Formula & Case & Method & Remark & Hf 4f7/2 BE shift from the substrate signal [eV] & Hf 4f7/2 initial-state shift vs. the substrate line [eV] & Final-state term of ΔE$_{B}$(Hf 4f7/2) relative to the substrate peak [eV] \\
\hline
(-111) face of monoclinic-phase HfO$_{2}$ hydroxylated to 2.3 terminal and 2.3 bridging OH nm⁻² with 2.3 coadsorbed H$_{2}$O nm⁻² & Hf atom (in C12H33HfN4; bonded to 4 N, and to 2 O of the surface) of reacted Hf(NEtMe)4 (turned into C12H33HfN4 (with H from the slab, on Hf and O)), coverage 0.76 per nm² & r2SCAN ΔSCF on r2SCAN+rVV10 geometries & its lab check passed, but had no case like this; other products may be lower; less sure for a transition metal in a compound & -0.12 & -0.09 & -0.03 \\